Calculated properties

We ran HSE06 hybrid DFT on the complex formed by substitutional P on the C site and substitutional vanadium on the Si site in 4H-silicon carbide (4H polytype, charge 0, spin 1, on the quasi-cubic site of C and the quasi-cubic site of Si, about C3v symmetry, nucleus: Si with 4 C at 1.84 to 1.93 Å, 2.69 Å from the atom with the most spin, mean of 3 alike) (remark: the isotropic part lacks core polarization) and found that its eigenvalue of A(²⁹Si) closest to zero is -14.2 MHz, its intermediate-magnitude principal value of the ²⁹Si hyperfine tensor is -14.8 MHz and its ²⁹Si principal hyperfine coupling constant of largest magnitude is -16.4 MHz.